MgSc2Zn [Fm-3m], (110) surface, 9.7 Å film / PBEsol / near-Fermi-level density of states (DOS, window half-width ≈ 0.2 eV): 1.144 states/eV per atom